Calculated properties

crystal, case, functional, remark, IR intensity per cell summed over both in-plane directions [km/mol]
Si(110) with each topmost Si atom capped by a single H, "band of the bend of SiH bonded to three Si (10 modes per cell) at the reacting site before the step Si-H* + MoO2Cl2 → Si-MoO2Cl* + HCl, 1.3 nm² surface cell", DFT (PBEsol), "not checked against measurements; rough, from few k-points", 2600
amorphous SiO₂ surface with 4.1 OH groups per nm², "band of the antisymmetric deformation of CH3 bonded to Si (4 modes per cell) at the reacting site after the step O-H* + O-SiMe2(NMe2)* → (O)2SiMe2* + HNMe2 (earlier: SiMe2(NMe2)2 binds at O-H and loses NMe2 as HNMe2), 1.5 nm² surface cell", DFT (PBEsol), "not checked against measurements; one small patch, and a learned potential made the glass; the product may have lower forms; rough, from few k-points", 12